First-principles data

Crystal, System, Method, Remark, Harmonic free energy of adsorption at 10 Pa and 200 °C [eV], Harmonic free energy of adsorption at 10 Pa and 300 °C [eV], Harmonic free energy of adsorption at 10 Pa and 400 °C [eV]
atomic F on Rh(111), -, r²SCAN+rVV10//rev-vdW-DF2, the same calculation in rev-vdW-DF2 missed its lab check on binding energies; the slab's lower magnetic state isn't used, -2.77, -2.57, -2.37
SiBrI₃ adspecies on the Si termination of C54 TiSi₂(111), -, rev-vdW-DF2, this method missed its lab check on binding energies, 0.61, 0.88, 1.14
WO₂Br(ads) on W(110), -, rev-vdW-DF2, this method missed its lab check on binding energies, -3.87, -3.57, -3.27
CHCCCH(ads) on Ru(101̄5), -, r²SCAN+rVV10//rev-vdW-DF2, the same calculation in rev-vdW-DF2 missed its lab check on binding energies, -4.07, -3.78, -3.50
AlH(CH₃)Cl adsorbed on the Al/Ni-terminated NiAl(110) surface, -, rev-vdW-DF2, this method missed its lab check on binding energies, -0.62, -0.36, -0.10
CH3F adsorbed on Al/Ir-terminated IrAl(110), -, optB88-vdW//rev-vdW-DF2, the same calculation in rev-vdW-DF2 missed its lab check on binding energies, 0.71, 0.91, 1.11
Al(CH₃)₂Cl adsorbed on the Al/Co-terminated CoAl(110) surface, -, r²SCAN+rVV10//rev-vdW-DF2, "the same calculation in rev-vdW-DF2 missed its lab check on binding energies; some starts fell apart, so it may be short-lived; the slab's lower magnetic state isn't used", -0.40, -0.14, 0.12
SiH₂I₂ adsorbed on Ru/Si-terminated CsCl-type RuSi(110), -, r²SCAN+rVV10//rev-vdW-DF2, the same calculation in rev-vdW-DF2 missed its lab check on binding energies, -0.80, -0.54, -0.27
MoOCl₄(ads) on Mo₃Si(110) with Si termination, -, RPBE//rev-vdW-DF2, the same calculation in rev-vdW-DF2 missed its lab check on binding energies, -0.21, 0.08, 0.36
SiH₃OC(CH₃)(CHC(CH₃)(O))/Mo(111), -, rev-vdW-DF2, "this method missed its lab check on binding energies; a lower, chelated state may have been missed", -2.33, -2.01, -1.70
AlH₂(CH₃CH(CH₃)O) on the Al-termination of Al₃Ti(110), -, optB88-vdW//rev-vdW-DF2, the same calculation in rev-vdW-DF2 missed its lab check on binding energies, -0.96, -0.68, -0.39
Pt(acac)2 adsorbed on Pt(111), acac: acetylacetonate, rev-vdW-DF2, this method missed its lab check on binding energies, -0.85, -0.51, -0.17
"WO₂Cl(ads) on Si-terminated WSi₂(112), tetragonal phase", -, RPBE//rev-vdW-DF2, the same calculation in rev-vdW-DF2 missed its lab check on binding energies, -2.04, -1.74, -1.44
SiH(CH₃)₃(ads) on Co(0001), -, optB88-vdW//rev-vdW-DF2, "the same calculation in rev-vdW-DF2 missed its lab check on binding energies; some starts fell apart, so it may be short-lived", 0.57, 0.78, 0.99
Al(CH3CH(CH2)CH3)Cl2 adsorbed on Al-terminated Al3Ta(110), -, optB88-vdW//rev-vdW-DF2, the same calculation in rev-vdW-DF2 missed its lab check on binding energies, -0.77, -0.49, -0.20
atomic I adsorbed on Mo/N-terminated β-Mo2N(001), -, rev-vdW-DF2, this method missed its lab check on binding energies, -2.84, -2.64, -2.43